According to DFT (r2SCAN), orthorhombic CsCuSe (Cmcm) has a m_e* of 0.51 m0.
At the TASK level, rhombohedral CdHgZn2S4 (R3m) shows a m_e* of 0.20 m0.
According to DFT (r2SCAN), rhombohedral FrBiF6 (R-3) has a m_e* of 1.10 m0.
According to HLE17, rhombohedral CaAl2As2 (R-3m) has a m_e* of 0.43 m0.
According to AM05, tetragonal Cs6Ag3AuI2 (I4mm) has a m_e* of 0.32 m0.
At the DFT (PBEsol) level, monoclinic NaCdGaTe3 (Cm) shows a m_e* of 0.13 m0.
At the DFT (r2SCAN) level, cubic Ba6ZrSe2S6 (Fm-3m) shows a m_e* of 0.60 m0.
At the r²SCAN+D3(BJ) level, monoclinic CdMgSSe (Pm) shows a m_e* of 0.21 m0.